We ran HSE06-D3(BJ)//r2SCAN+rVV10 with a ωB97M-V cluster correction on the reaction O-GeCl3* + H2O → O-GeCl2(OH)* + HCl (co-reactant's ligand exchange; following O-H* + GeCl4 → O-GeCl3* + HCl; the grafted Ge is bonded to one O of the surface) on α-cristobalite SiO2(101) with a single-silanol surface concentration of 4.9 × 10¹⁴ cm⁻² (1.63 nm² supercell) (remark: r2SCAN+rVV10 missed its lab check on barriers) and found that its barrier height ΔE‡ referenced to the adsorbed reactant state is 1.01 eV, its energy of the transition state with respect to the infinitely separated reactants is 0.28 eV and its reverse energy barrier from the product state before desorption is 0.63 eV.